Calculated properties

formula	space group	functional	average distance from Br to its 2 nearest neighbors [Å]
CsPbIBr2	Cmc21	r2SCAN meta-GGA	3.068